1. BaAuSi2P3 (P21/m): PBEsol bulk modulus B 43 GPa
2. MgCo4Te2Se3 (P1): PET-OMat-S (machine-learned potential) bulk modulus B 52 GPa
3. SnTiSi2O7 (C2): SevenNet-0 (machine-learned potential) bulk modulus B 128 GPa
4. Si7Ge (I-42m): r2SCAN bulk modulus B 94 GPa
5. Na2Ca2AsP (P-4m2): PET-OMat-S (machine-learned potential) bulk modulus B 34 GPa
6. SrScAg5 (I-4m2): PET-OMat-S (machine-learned potential) bulk modulus B 59 GPa
7. Ga2SeSTe (Cc): PET-OMAD-S (machine-learned potential) bulk modulus B 23 GPa
8. Ca2GeSiN4 (I-4): MACE-MPA-0+D3(BJ) (machine-learned potential) bulk modulus B 132 GPa
9. Ba2N2Br (C2/c): PBEsol bulk modulus B 41 GPa
10. RbNaMg2As2 (P4mm): PBEsol bulk modulus B 23 GPa
11. V4GaSiC2 (P-6m2): HSE06 bulk modulus B 214 GPa
12. MgY2GeN4 (I-42m): PBEsol bulk modulus B 118 GPa
13. Sn3SSe2 (C2/c): PET-OMAD-S (machine-learned potential) bulk modulus B 53 GPa
14. Pb4CdHgS4Se2 (P1): PET-OMat-S (machine-learned potential) bulk modulus B 22 GPa
15. Ti6AlSb2 (P-62m): SevenNet-l3i5 (machine-learned potential) (remark: doubtful: it relaxed to a cell whose proportions differ from the given one's by over 8%) bulk modulus B 116 GPa
16. TlCaRhI6 (P312): PET-MAD-S 1.6 (machine-learned potential) bulk modulus B 13 GPa
17. NaLiZnSeS (Cm): PET-OMAD-S+D3(BJ) (machine-learned potential) bulk modulus B 44 GPa
18. Ge4SSe2Te (Cmmm): PBEsol bulk modulus B 64 GPa
19. AgCuIn2Bi2 (F222): PET-MAD-S 1.6 (machine-learned potential) bulk modulus B 59 GPa
20. NaLi2MoF6 (R-3): PBEsol bulk modulus B 55 GPa
21. I4Br3F (Imm2): rVV10 bulk modulus B 14 GPa
22. OsHBr6 (C2/m): PET-OMat-S+D3(BJ) (machine-learned potential) bulk modulus B 12 GPa
23. Ge7SSe5Te (R3m): PBEsol bulk modulus B 49 GPa
24. ordered Zr0.5Ti0.5C (Pmmn): PET-OMAD-S (machine-learned potential) bulk modulus B 229 GPa
25. AsCrF6 (R-3): PET-OMat-S (machine-learned potential) bulk modulus B 30 GPa
26. Pd8NiPt (Cmmm): PBEsol bulk modulus B 212 GPa
27. Ga2Al2PSb2As (C2): revPBE0+SOC bulk modulus B 65 GPa
28. Sc2RuPd (P4/mmm): HSE06 bulk modulus B 136 GPa
29. ordered Ta0.5Nb0.5Mo (P4/mmm): PET-OMAD-S (machine-learned potential) bulk modulus B 208 GPa
30. LaHgPO (P4/nmm): PBEsol bulk modulus B 76 GPa
31. Ta3W5N8 (C2/m): MACE-MPA-0 (machine-learned potential) bulk modulus B 443 GPa
32. MgPbSe2 (P-3m1): PBEsol bulk modulus B 58 GPa